DFT results

TiNiCu in No. 107 was studied in GGA-PBEsol, where its near-Fermi-level density of states (DOS, window half-width ≈ 0.2 eV) equals 0.495 states/eV per atom and its average electron speed at the Fermi level equals 3.446 10⁵ m/s. A (100)-oriented surface of Ag3Sb in No. 59 (slab thickness = 4.8 Å) was studied in GGA-PBEsol, where its near-Fermi-level density of states (DOS, window half-width ≈ 0.2 eV) equals 0.206 states/eV per atom. Within GGA-PBEsol, PbSiGe2 in No. 160 is found to have a near-Fermi-level density of states (DOS, window half-width ≈ 0.2 eV) of 0.139 states/eV per atom. The (11-20) surface of CoCu in R-3m (3.7 Å film) was studied in PBE+rVV10L, where its near-Fermi-level density of states (DOS, window half-width ≈ 0.2 eV) equals 1.142 states/eV per atom, its spin polarization near EF equals -70.24 % and its maximum local spin moment equals 1.882 Bohr magnetons. HfVSi4 in No. 38 was studied in GGA-PBE, where its near-Fermi-level density of states (DOS, window half-width ≈ 0.2 eV) equals 0.602 states/eV per atom. A (100)-oriented surface of D022 TaAl3 (slab thickness = 9.7 Å) was studied in GGA-PBEsol, where its near-Fermi-level density of states (DOS, window half-width ≈ 0.2 eV) equals 0.445 states/eV per atom. Within GGA-PBE, the (010) surface of NiAgCu2 in P21/m (4.0 Å film) (remark: doubtful) is found to have a near-Fermi-level density of states (DOS, window half-width ≈ 0.2 eV) of 0.694 states/eV per atom. Within GGA-PBE, the (010) surface of CoWP in Pnma (7.5 Å film) is found to have a near-Fermi-level density of states (DOS, window half-width ≈ 0.2 eV) of 0.993 states/eV per atom. Within PBE+D3(BJ), a sheet of CuSn3O4 in Pmm2 (1 layer) is found to have a near-Fermi-level density of states (DOS, window half-width ≈ 0.2 eV) of 0.097 states/eV per atom. Within GGA-PBE, a (11-20)-oriented surface of Fe2SeTe in No. 187 (slab thickness = 8.0 Å) is found to have a near-Fermi-level density of states (DOS, window half-width ≈ 0.2 eV) of 1.335 states/eV per atom, a spin polarization near EF of -45.78 % and a maximum local spin moment of 3.085 Bohr magnetons. Within GGA-PBE, the (110) surface of VTaC2 in P4/mmm (4.4 Å film) is found to have a near-Fermi-level density of states (DOS, window half-width ≈ 0.2 eV) of 0.496 states/eV per atom. Within GGA-PBE, a (11-20)-oriented surface of Pd2BiSb in No. 187 (slab thickness = 4.2 Å) is found to have a near-Fermi-level density of states (DOS, window half-width ≈ 0.2 eV) of 0.575 states/eV per atom. Within GGA-PBE, CoNiIn2 in No. 123 is found to have a near-Fermi-level density of states (DOS, window half-width ≈ 0.2 eV) of 0.457 states/eV per atom, an average electron speed at the Fermi level of 5.540 10⁵ m/s, a spin polarization near EF of -0.96 % and a maximum local spin moment of 0.771 Bohr magnetons. LiSc2Ga2 in No. 127 was studied in GGA-PBE, where its near-Fermi-level density of states (DOS, window half-width ≈ 0.2 eV) equals 0.743 states/eV per atom, its G_VRH equals 34.88 GPa, its Hill-averaged Young's modulus equals 87.93 GPa, its single-crystal elastic constant C11 equals 88.46 GPa, its single-crystal elastic constant C12 equals 31.41 GPa and its single-crystal elastic constant C13 equals 56.51 GPa. Within GGA-PBEsol, a (001)-oriented surface of C49 ZrSi2 (slab thickness = 9.1 Å) is found to have a near-Fermi-level density of states (DOS, window half-width ≈ 0.2 eV) of 0.323 states/eV per atom. Within PBE+SOC, a (001)-oriented surface of rock-salt LaAs (slab thickness = 12.4 Å) (remark: doubtful) is found to have a near-Fermi-level density of states (DOS, window half-width ≈ 0.2 eV) of 0.049 states/eV per atom. Within r²SCAN, the (10-10) surface of BaCu in P63/mmc (11.6 Å film) is found to have a near-Fermi-level density of states (DOS, window half-width ≈ 0.2 eV) of 0.738 states/eV per atom. Within DFT-LDA, a (101)-oriented surface of CsMn2P2 in No. 139 (slab thickness = 7.3 Å) is found to have a near-Fermi-level density of states (DOS, window half-width ≈ 0.2 eV) of 0.529 states/eV per atom, a spin polarization near EF of -47.94 % and a maximum local spin moment of 2.988 Bohr magnetons. La2Pd4CdPb in No. 164 was studied in GGA-PBEsol, where its near-Fermi-level density of states (DOS, window half-width ≈ 0.2 eV) equals 0.583 states/eV per atom. Within GGA-PBE, a (100)-oriented surface of LiYAlSi2 in No. 44 (slab thickness = 4.0 Å) is found to have a near-Fermi-level density of states (DOS, window half-width ≈ 0.2 eV) of 0.558 states/eV per atom. Within GGA-PBE, NiCu5 in C2/m is found to have a near-Fermi-level density of states (DOS, window half-width ≈ 0.2 eV) of 0.406 states/eV per atom. Within PBE+D3(BJ), a freestanding sheet of WReSe4 in No. 8 (number of layers: 2) is found to have a near-Fermi-level density of states (DOS, window half-width ≈ 0.2 eV) of 0.395 states/eV per atom. A (001)-oriented surface of C49-TiSi2 (slab thickness = 3.6 Å) was studied in GGA-PBE, where its near-Fermi-level density of states (DOS, window half-width ≈ 0.2 eV) equals 0.752 states/eV per atom. A (001)-oriented surface of CaAgZn in No. 12 (slab thickness = 5.3 Å) was studied in optB88-vdW, where its near-Fermi-level density of states (DOS, window half-width ≈ 0.2 eV) equals 0.489 states/eV per atom.